Computed values

* hexagonal-diamond Ge (P6_3/mmc, #194), neutral interstitial O atom (O_i), 36-atom host supercell, chemical potentials taken from the elemental phases: optB86b-vdW (remark: doubtful: it includes the strain energy of another functional's geometry) formation energy -1.26 eV
* CoVSi (I-4m2, #119), neutral vanadium-on-Co antisite, -1% biaxial epitaxial strain on (001) (ordered-phase indexing), 24-atom simulation cell, elemental phases as reference: DFT (PBE) (remark: doubtful: it includes the strain energy of another functional's geometry) formation energy 4.38 eV
* GeS (R3m, #160), neutral S-site vacancy (V_S), 32-site supercell, μ_Ge at the Ge-rich limit: optB86b-vdW (remark: doubtful: it includes the strain energy of another functional's geometry) formation energy 1.27 eV
* beta-LiPb (Pm-3m), neutral Pb vacancy, 32-atom cell, Pb-rich: MS2 (remark: doubtful) formation energy 0.84 eV
* PtTe2 (P-3m1), neutral Pt interstitial, 27-atom cell, Te-rich: DFT-LDA (remark: doubtful: it includes the strain energy of another functional's geometry) formation energy 2.24 eV
* Sr2NCl (R-3m, #166), neutral Sr-site vacancy (V_Sr), (0001) biaxial strain ε = +1%, 28-atom cell, relative to the pure elements: DFT (PBEsol) formation energy 4.43 eV
* MgFe2O4 (I41/amd), neutral Fe-on-Mg antisite, 28-atom cell, from the pure elements: DFT (PBEsol) formation energy 2.86 eV
* geikielite (TiMgO3), neutral Ti-on-Mg antisite (Ti_Mg), 40-atom host supercell, chemical potentials taken from the elemental phases: SevenNet-l3i5+D3(BJ) (machine-learned potential) formation energy 0.71 eV
* Hf4ZrN5 (R-3m), neutral N vacancy (site 3 of 3), 30-atom cell, from the pure elements: PET-OMAD-S (machine-learned potential) formation energy 3.25 eV
* ScAlCS (Pmm2), neutral Al-on-Sc antisite, 32-atom cell, from the pure elements: DFT (PBE) formation energy 0.79 eV
* Pb2K (Fd-3m, #227), neutral K-site vacancy (V_K), 24-site supercell, μ_K at the K-rich limit: DFT (PBEsol) formation energy 1.86 eV
* Cu2Th (P6/mmm, #191), neutral Th-site vacancy (V_Th), 36-site supercell, μ_Cu at the Cu-rich limit: PET-MAD-S 1.6 (machine-learned potential) formation energy 3.23 eV